Simulation summary

We ran HSE on orthorhombic PdSe2 (space group Pbca) and found that its calculated lowest direct bandgap is 1.24 eV. When PbLa (space group Pmmm) is calculated with r²SCAN, the largest atomic magnetic moment is 0.22 μB, the saturation magnetic polarisation Js is 0.00 T, the magnitude of the spin polarization at the Fermi level is 0.0 % and the energy change from FM to the most stable non-FM ordering is -10 meV per magnetic atom. We ran r²SCAN on AlIrMgLi (space group F-43m) and found that its density ρ is 7.28 g/cm^3, its energy of cohesion is 3.95 eV/atom and its density of states at the Fermi level is 0.38 per eV per atom. We ran r2SCAN+rVV10 on SbTeCl (space group Pnma) and found that its volume is 29.9 Å³ per atom.